DFT results

According to PET-OMat-S (machine-learned potential), Co1 P1 Se1 (space group Pbca) has an E$_{form}$ of -0.48 eV per atom.
At the HSE06 level, a Hf-on-Nb substitution ($\mathrm{Hf_{Nb}}$) in Nb4 O12 Sr3 (space group Im-3) (1 in every 8 substituted) shows a ΔE$_{sub}$ of -2.45 eV.